Computed values

compound & system & method & remark & E_rel with respect to N_ads [eV] \\
\hline
N absorbed interstitially below the stepped Ir(211) surface & the most weakly bound atom of an adsorbed layer of 9.6 N atoms/nm² (7 per cell), with the others left on the surface, most stable site up to 2.15 Å deep & RPBE on rescaled rev-vdW-DF2 geometries & the same calculation in rev-vdW-DF2 missed its lab check on pure metals; reference state: metastable, as a structure with two adatoms bonded lies lower & 1.10 \\
subsurface interstitial N under the Si-terminated MnP-type RhSi(011) surface & axes b < a < c, the most weakly bound atom of an adsorbed layer of 10.1 N atoms/nm² (8 per cell), with the others left on the surface, most stable site up to 2.15 Å deep & RPBE on rescaled rev-vdW-DF2 geometries & the same calculation in rev-vdW-DF2 missed its lab check on pure metals; a whole plane shifted sideways, so it may depend on the slab's size; in this small cell a structure with slid planes lies lower; reference state: metastable, as a structure with a displaced host atom lies over 1 eV lower & 0.07 \\